Calculated properties

atomic Cl adsorbed on bare θ-TaN(0001), ending in Ta, surface coverage 1.12 /nm² by RPBE (remark: the surface is metastable, as it has a lower form) -> shortest bond from adsorbate Cl to surface Ta 2.55 Å
Cl atom adsorbed on the clean Ta(110) surface, surface coverage 0.81 /nm² by RPBE -> shortest bond from adsorbate Cl to surface Ta 2.59 Å